Calculated properties

Ti4Co3IrP4 [P-43m]; evGW0@r2SCAN; computed direct gap Eg,dir 1.566 eV; median photon energy of the optical transitions 4.098 eV
Ge3Si [P21/m], +1% biaxial strain in the (001) plane; DFT-HSE06; computed Eg 0.51 eV
W₃PtS₆Se₂ [C2/m, no. 12]; DFT-HSE06; computed Eg 0.00 eV
IrRu7 [Fm-3m]; MS-B86bl; DOS near EF (about ±0.2 eV) 0.958 states/eV per atom
SbB₇P₆As₂ [P3m1, no. 156]; DFT-r2SCAN; density 4.037 g cm⁻³; mean NN distance 2.019 angstrom; unit-cell edge length a 3.208 angstrom; lattice parameter c 24.60 angstrom; ⟨dNN⟩ (Sb site, 4-fold coordination) 3.072 angstrom
Cu₈InSn₂ [C2/m, no. 12]; DFT-r2SCAN; DOS near EF (about ±0.4 eV) 0.282 states/eV per atom
Pb4SSe2Te [P4mm]; mTASK; effective mass of electrons 0.29 m0
Nb₂VS₂Se₄ [P3m1, no. 156]; r2SCAN+D3(BJ); cell volume per atom 21.2 Å^3/atom
Al₇P₆Sb [Cm, no. 8]; DFT-r2SCAN; E_form -0.65 eV atom⁻¹
ordered Sn₀.₂₅Ge₀.₇₅Se₀.₇₅Te₀.₂₅ [Pm, no. 6]; DFT (LDA); hole eff. mass (directional harmonic avg.) 0.356 m0
Pb₃Si₄C₂Ge₅ [R3m, no. 160]; DFT-r2SCAN; density 6.064 g cm⁻³; mean NN distance 2.311 angstrom; unit-cell edge length a 3.924 angstrom; lattice parameter c 69.08 angstrom
ordered Sr₀.₅Ca₀.₅Pd₄Sn₂ [I422, no. 97]; DFT-HSE06; computed Eg 0.00 eV
YSb2O4Cl [P4/mmm]; MACE-MPA-0 (machine-learned potential); cell volume per atom 15.8 Å^3/atom
InTaO₄ [Cmcm, no. 63], biaxially strained by -2.4% in the (001) plane; optB88-vdW; effective mass of electrons 0.59 m0
AuGaSe2 [P-4m2]; DFT-PBEsol (remark: without LO-TO splitting); maximum zone-center phonon frequency (no LO-TO splitting) 242 cm⁻¹
Ti₃W₃Al₂C₄ [P3m1, no. 156], +1.6% uniaxial deformation along [0001]; LAK; computed Eg 0.00 eV
ordered AgCl₀.₅I₀.₂₅Br₀.₂₅ [Aem2, no. 39]; DFT (LDA) (remark: doubtful: it includes the strain energy of another functional's geometry); E_form -0.41 eV atom⁻¹
Ti₆RuCu [I4/mmm, no. 139]; rVV10; computed Eg 0.00 eV
Y6IrO12 [R-3], +4.5% uniaxial strain along [0001]; DFT-r2SCAN (remark: doubtful); hole eff. mass (directional harmonic avg.) 3.478 m0
Nb₃WPt₄Si₄ [Pm, no. 6]; PET-OMat-S (machine-learned potential); softest optical mode frequency at q = 0 (negative if unstable) 81.53 cm⁻¹
Ag₃RuF₇ [Cm, no. 8]; DFT-HSE06; effective mass of electrons 2.84 m0
CoNiP [P4/nmm, no. 129], biaxially strained by -1.5% in the (100) plane; DFT (LDA) (remark: doubtful: the average over energy may be far from the value at the Fermi level itself, and can even change the other way); DOS near EF (about ±0.2 eV) 0.208 states/eV per atom
C3H6N10Te3 [P1], at 2 GPa; r2SCAN+D3(BJ); cell volume per atom 11.8 Å^3/atom
Ba₂HfOS₃ [Immm, no. 71]; vdW-DF-cx; hole eff. mass (directional harmonic avg.) 0.591 m0
CsSnSbBr₆ [P312, no. 149]; PET-OMat-S (machine-learned potential) (remark: without LO-TO splitting); maximum zone-center phonon frequency (no LO-TO splitting) 162 cm⁻¹
Pb₂CdSnTe₄ [Cmmm, no. 65]; AM05 (remark: doubtful: it includes the strain energy of another functional's geometry); E_form -0.30 eV atom⁻¹
CrTlF6 [R-3], on the lattice of MoTlF6; DFT-HSE06; max. atomic spin moment ms 1.038 μ_B
PdIn₅ [P4/mmm, no. 123], under uniaxial strain of +1.5% in the [110] direction, other dimensions fixed; DFT-r2SCAN; DOS near EF (about ±0.2 eV) 0.367 states/eV per atom; energy difference ΔE with respect to the unstrained lattice 1.332 meV per atom; uniaxial stress (tension positive) 1.080 GPa
MgCo₂BiO₆ [R3, no. 146]; DFT-PBEsol; E_form -1.36 eV atom⁻¹
HgBe₂Te₃ [Imm2, no. 44]; SG4 (remark: doubtful); effective mass of electrons 0.43 m0
chalcopyrite ZnSnAs2 [I-42d], -0.75% biaxial strain in the (001) plane; DFT-r2SCAN; energy difference ΔE with respect to the unstrained lattice 0.937 meV per atom; mean biaxial stress (tension positive) -0.752 GPa
TiSn2Pt2Se10 [P3m1], +2.4% uniaxial strain along [1-100]; vdW-DF2 (remark: doubtful: the cells may differ in a second way, such as a distortion that only some of them made, so their differences needn't come from the stated change); energy difference ΔE with respect to the unstrained lattice 2.488 meV per atom; uniaxial stress (tension positive) 1.677 GPa